SbSeO (space group I4/mmm) | SevenNet-l3i5 (machine-learned potential) | E_f: -0.7 eV/atom
CuIn4Sb4S (space group R3m) | r²SCAN | mean density of states in a window of roughly ±0.2 eV centred on E_F: 0.516 states/eV per atom